First-principles data

When tetragonal PbCoS2 in P4/nmm (spin-unpolarized) is calculated with HSE06, the calculated band gap is 0.00 eV.
We ran LDA on tetragonal Ba2ScBiO6 in P4/mmm (P4/mmm site ordering, fraction of unlike pairs = 33%) and found that its calculated band gap is 0.00 eV.
When monoclinic TiWRu2Si4 in P2/m is calculated with mBEEF, the calculated band gap is 0.00 eV.
When GaSeBr7 in Pc (-1% uniaxial strain along [100]) is calculated with PBEsol0, the calculated band gap is 3.80 eV.
When trigonal LaGdGeN2O2 in P3m1 is calculated with B3PW91, the calculated band gap is 2.96 eV.
When B1 RbF (ε_[001] = -1%, uniaxial) is calculated with GW (G0W0 from PBE), the calculated band gap is 9.07 eV. Measurements on unstrained RbF (Fm-3m) find a band gap of 10.4 eV.
We ran SCAN on tetragonal ordered Ta0.625Nb0.375 in P4/mmm and found that its calculated band gap is 0.00 eV.
We ran HISS on tetragonal Ba2MnTeO6 in P4/mmm (P4/mmm site ordering, fraction of unlike pairs = 33%) and found that its calculated band gap is 0.00 eV.
When Rb2TeBr2Cl2I2 in C2/m (-4.5% uniaxial strain along [010]) is calculated with TASK, the calculated band gap is 2.59 eV.
When rhombohedral CdGaPSe in R3m is calculated with M06-SX, the calculated band gap is 1.61 eV.
We ran DD-RSH-CAM on monoclinic AlNbO4 and found that its calculated band gap is 6.81 eV.
We ran HSE06 on tetragonal In7P5As2 in I-4m2 ((100) plane strained biaxially by +4.5%) and found that its calculated band gap is 0.34 eV.
We ran LDA on tetragonal RbCuWO4 in I-4 ((001) plane strained biaxially by -1.5%) and found that its calculated band gap is 1.73 eV.
We ran DD-RSH-CAM on triclinic In7BiO12 in P1 (with the lattice vectors of BiSb7O12) and found that its calculated band gap is 2.44 eV.
When monoclinic AgZnPS2O2 in C2 is calculated with evGW0@r2SCAN, the calculated band gap is 3.81 eV.
When hexagonal Ag2PbSnO4 in P-6m2 (at 9 GPa) is calculated with r2SCAN+D3(BJ), the calculated band gap is 0.18 eV.